Simulation summary

When Hf incorporated on the Y sublattice in trigonal YIrBi [P31m] (substitution level 1/9) is calculated with r²SCAN, the density of states N(E) averaged over approximately E_F ± 0.4 eV is 0.420 states/eV per atom.
We ran LDA on a neutral vacant Li site (4-fold site) in orthorhombic Li2SO4 [Cmcm] (calculated in a cell of 42 atoms) (remark: doubtful) and found that its cell spin magnetic moment is 0.241 Bohr magnetons and its maximum spin magnetic moment on a single atom is 0.024 Bohr magnetons.